GGA-PBEsol gives YFeIn (C2/m) a lattice constant a of 12.91 Å, a lattice constant b of 3.809 Å, a lattice constant c of 5.102 Å, a density of 7.060 g/cm³, a mean distance to the nearest neighbour of 2.508 Å and a β of the conventional cell of 103.3 °.

HSE gives HfAsO₄F (No. 12) a calculated band gap of 6.75 eV.

GGA-PBEsol predicts that Rh4Ni3 (Cm) (at 7.5 GPa) has a net moment of 0.26 μB per atom.

PET-OMat-S (machine-learned potential) gives MoPd₃ (No. 221) an energy of formation of 0.04 eV per atom.

BEEF-vdW predicts that CrAs₂S₄ (No. 2) (remark: doubtful: so small a gap may close between the k-points) has a calculated band gap of 0.04 eV.

r²SCAN predicts that ZrNbO₄ (No. 166) (uniaxial strain ∥ [0001]: -1%) has a volume of 10.6 Å³ per atom.

TASK predicts that SrV2O5 (Pmmn) has a largest spin moment on one atom of 1.083 μB.

PET-OMAD-S (machine-learned potential) gives NaBiTi₂O₆ (No. 146) (+2.4% (0001) biaxial strain) an energy relative to the unstrained cell of 12.48 meV/atom and a mean in-plane stress, positive in tension of 6.892 GPa.